According to r2SCAN, olivine-type Mg$_{2}$SnS$_{4}$ has a cell volume per atom of 21.9 Å^3/atom. At the r2SCAN level, the (110) tetragonal lithium metaborate surface shows a surface energy per unit area of 0.86 J/m2. At the r²SCAN+rVV10, Reuss's bound at 300 K level, ordered Cs$_{2}$In$_{1.5}$Al$_{0.5}$SiP$_{4}$ (space group P2$_{1}$2$_{1}$2) shows a r2SCAN Reuss-averaged bulk modulus at 300 K of 30.2 GPa. According to r2SCAN, In$_{2}$W$_{2}$O$_{7}$ (space group Pbam) has a net spin moment of 0.00 Bohr magnetons per atom. At the r²SCAN+rVV10 level, the (10-14) TlHoTe$_{2}$ surface (space group R-3m) (against: TiO2) (remark: 4f levels left out) shows an ionisation potential from a semi-local functional of 4.03 eV and an electron affinity at the semilocal level of 3.29 eV. According to r2SCAN, Tm$_{6}$Ni$_{16}$Zn$_{7}$ (space group Fm-3m) has a formation energy per atom of -0.42 eV per atom. At the HSE06 level, Rb$_{2}$Zn$_{2}$O$_{3}$ (space group C2/m) shows a calculated bandgap of 3.02 eV. At the r²SCAN+rVV10 level, MnW$_{7}$Se$_{15}$Br (space group Cm) shows a bulk modulus of 48 GPa. According to r2SCAN, platinum diphosphide (space group Pnnm) has a formation energy per atom of -0.75 eV per atom. At the r2SCAN level, ordered Na$_{2}$LiO$_{5}$S (space group I4/mmm) shows a bulk modulus of 53 GPa. At the the study of adsorption in HSE06 (starting from r²SCAN's structures) level, the (012) surface of NiPd3Ge4 (space group P21/m) shows a HSE06 adsorption energy of CO of -0.89 eV. At the r2SCAN level, TiPd$_{2}$Zn (space group Fm-3m) shows a bulk modulus of 169 GPa. At the r2SCAN level, La2Ti3O9 (space group C2/m) shows a rigidity modulus of 97 GPa and a Young's modulus (Y) of 250 GPa. At the r2SCAN level, Ge$_{9}$Sb$_{2}$ (space group Pmma) shows a bulk modulus of 50 GPa. At the r2SCAN level, the (111) SnGe$_{2}$ surface (space group Pmma) shows a surface energy per unit area of 0.80 J/m2. At the r²SCAN+U level, a neutral O vacancy in Sn8W8O33 (space group P1) shows a total magnetic moment difference (cell with one vacancy minus perfect cell) of 0.00 μ_B.